Computed values

[AM05] trigonal Pb6S5Se [No. 164], Te on the S site (site 2 of 3), 1 out of 15: calculated largest energy gap near the Fermi level = 0.464 eV, calculated HOMO-LUMO energy gap ΔEHL = 0.464 eV
[HSE12] tetragonal Sc3Ir2Zn [No. 123], (101) surface plane, thickness t = 9.1 Å (remark: doubtful): density of states within about 0.2 eV of the Fermi energy = 0.332 states/eV per atom
[HSE06 hybrid DFT] hexagonal La2Ni3Ge [No. 187], (11-20) surface plane, thickness t = 6.1 Å: density of states within about 0.2 eV of the Fermi energy = 0.678 states/eV per atom
[WC] monoclinic In3GaAl2P6 [No. 6], neutral vacancy on the P sublattice (site 2 of 6), supercell of 24 atoms (remark: doubtful): net spin magnetization integrated over the cell = 0.354 Bohr magnetons, largest atomic spin magnetic moment = 0.072 Bohr magnetons
[HSE06 hybrid DFT] Sc6NiZn5 [Cmmm], (010) surface, 13.9 Å film (remark: doubtful: it includes the strain energy of another functional's geometry): E_surf = 1.43 J/m2
[DFT (PBEsol)] B4CO4, (110)-oriented film, around 12 Å in thickness, indices relative to the ordered structure's axes, outermost O exchanged for Se: E_vac − E_VBM = 5.29 eV
[DFT (PBEsol)] orthorhombic Re3Fe3Ga2 [No. 47]: magnetic moment per atom = 0.75 μB per atom
[PET-MAD-S 1.6 (machine-learned potential)] orthorhombic Y2PdAuAl4 [No. 38]: Voigt–Reuss–Hill shear modulus = 57.13 GPa, VRH-averaged elastic modulus E = 141.8 GPa, Poisson's ratio (Voigt–Reuss–Hill average) = 0.241, longitudinal acoustic velocity (polycrystalline average) = 5.122 km s⁻¹, transverse sound velocity vt of the polycrystalline aggregate = 2.990 km s⁻¹, θD from the mean sound velocity = 369.1 K
[EV93] tetragonal PdCuIn4 [No. 97], (100) surface plane, thickness t = 9.9 Å (remark: doubtful): density of states within about 0.2 eV of the Fermi energy = 0.435 states/eV per atom
[GAM] clinopyroxene cobalt metagermanate, (001) surface plane, thickness t = 4.9 Å: largest atomic spin magnetic moment = 2.608 Bohr magnetons
[DFT-LDA] Na4CuAgCl6 [Cmmm] (remark: doubtful: it includes the strain energy of another functional's geometry): ΔHf = -1.44 eV atom⁻¹
[DFT (PBEsol)] monoclinic Rh2Cu5 [No. 15]: θD from the mean sound velocity = 348.0 K
[DFT (PBEsol)] Ba3CaTe4 [Cmmm], I substituting for Te (next to 5 Ba and 1 Ca), 1 in 16: ΔE_sub = 0.03 eV
[HISS] tetragonal MgAg2TiSe4 [No. 82], (100) surface plane, thickness t = 11.8 Å: electron affinity χ = 4.31 eV
[r2SCAN meta-GGA] monoclinic CaGe2O5, As on the Ge site (6-fold site), doped with 12.5% arsenic: lattice constant a = 6.565 Å, length of lattice vector b = 8.847 Å, c-axis lattice parameter = 6.929 Å, ⟨dNN⟩ (dopant site, 6-fold coordination) = 1.962 Å, atomic volume change ΔΩ/Ω0 = 1.283 %
[DFT (PBEsol)] monoclinic Cu2GeSSe2 [No. 8]: calculated HOMO-LUMO energy gap ΔEHL = 0.105 eV